Computed values

We ran r²SCAN molecular dynamics on the nitrogen recoil atom in boron nitride (h-BN structure, bonded to 3 B, 192-atom cell, 0 K, r2SCAN+rVV10 lattice parameters, PKA direction [1 -0.55 -0.45 -0.43] in four-index notation, 45° off-bond, 0.6 Å impact parameter on the N atom 5.0 Å ahead) and found that its farthest excursion of the struck atom (after a recoil of 11.9 eV) is 1.31 Å, its farthest excursion of the struck atom (after a recoil of 14.3 eV) is 1.51 Å, its farthest excursion of the struck atom (after a recoil of 17.2 eV) is 1.74 Å, its farthest excursion of the struck atom (after a recoil of 20.6 eV) is 2.05 Å, its farthest excursion of the struck atom (after a recoil of 22.6 eV) is 2.35 Å and its farthest excursion of the struck atom (after a recoil of 24.8 eV) is 3.02 Å.
When Li migration by the vacancy mechanism in Os in P63/mmc (on Os's site, paired with a vacancy of Os) is calculated with r²SCAN (remark: this method missed its lab check on differences between solutes), the activation energy of diffusion with equilibrium vacancies is 5.84 eV and the activation energy of diffusion at a fixed vacancy concentration is 2.57 eV.
We ran harmonic transition-state theory on r²SCAN+rVV10//rev-vdW-DF2 on BH3* + F* → BH2* + HF* on Rh(111) (11.9 F/nm² precoverage) (1.01 nm² of surface per periodic cell) (remark: the same calculation in rev-vdW-DF2 missed its lab check on clean surfaces' barriers; an adsorbed state may be short-lived; only an estimate, as no saddle converged; the slab's lower magnetic state isn't used) and found that its log10 of the backward rate constant in s⁻¹ (300 °C, per site at unit coverages) is -8.2.
When the reaction BH2N(C(CH3)(NCH(CH3)2))(CH(CH3)2)* → BHN(C(CH3)(NCH(CH3)2))(CH(CH3)2)* + H* on Cu(111) is calculated with harmonic transition-state theory on optB88-vdW//rev-vdW-DF2 (remark: the same calculation in rev-vdW-DF2 missed its lab check on barriers; a lower, chelated state may have been missed), the log10 of the forward rate constant in s⁻¹ (200 °C) is 6.7, the log10 of the forward rate constant in s⁻¹ (300 °C) is 7.8 and the log10 of the forward rate constant in s⁻¹ (400 °C) is 8.7.
We ran HISS on Al-site P in wurtzite aluminum nitride in P6_3mc, No. 186 (μ_tot(q = +1) = 1 μB, μ_tot(q = 0) = 0 μB, q = 0 in a metastable atomic configuration) (remark: one charge is never the lowest (negative U)) and found that its mass-weighted displacement ΔQ between the charge states (+1/0) is 4.31 amu^½ Å and its largest displacement of an atom between the charge states (+1/0) is 0.62 Å.
When an ordered monolayer of the amine C10H6F17N (R-NH2 → RNH2*, R = 1H,1H,2H,2H-perfluorodecyl) on bare tetragonal SrTiO3(001), TiO2-ended is calculated with rev-vdW-DF2 (remark: this kind of calculation missed its lab check), the packing density with the lowest energy per molecule (out of 1.65, 2.2 and 3.3) is 1.65 molecules/nm².
We ran r²SCAN ΔSCF on r²SCAN+rVV10 geometries on a Cl atom (bonded to Al) of intact adsorbed AlMeCl2 on p(2×2)-O/Ir(111) (0.25 ML, fcc hollow) (adsorbed at a surface density of 0.98 × 10¹⁴ per cm²) (remark: not checked against measurements; at best metastable, as a reacted form is lower) and found that its core-level Cl 2p3/2 binding-energy shift (relative to Cl bonded to Al in gaseous AlMeCl2, after adding the adsorbate-free surface's work function) is -2.19 eV, its initial-state part of the Cl 2p3/2 shift (relative to Cl bonded to Al in gaseous AlMeCl2, after adding the adsorbate-free surface's work function) is -0.29 eV and its final-state (screening) part of the Cl 2p3/2 shift (relative to Cl bonded to Al in gaseous AlMeCl2, after adding the adsorbate-free surface's work function) is -1.90 eV.
When monoclinic (P21/c) HfO2 with Y on 6.25% of the cation sites and compensating vacancies on 1.56% of the O sites, with the dopants filling adjacent cation planes in turn, normal to the polar phase's c axis (stress-free, Hf30Y2O63 cell) is calculated with r²SCAN+rVV10, the mean bond length of Y is 2.207 Å.